{"compound": "InGaZnO4 in a low-density amorphous state at 5.24 g/cm³", "system": "Zn atom (bonded to 4 O; 2.14 Å from the defect) at an O vacancy (charge 0; the missing O was bonded to 2 In and 2 Zn; nearest metals In at 1.7 Å, Zn at 1.9 Å, In at 2.1 Å, Zn at 2.1 Å and Ga at 3.4 Å)", "method": "r2SCAN", "remark": "not checked against measurements; a learned potential made the glass; with the core hole its sign may differ", "Zn 1s binding energy shift without final-state effects, relative to the Zn average in the defect-free film [eV]": 0.34, "Zn 1s binding energy shift without final-state effects, relative to the same atom in the absence of the defect [eV]": 0.41}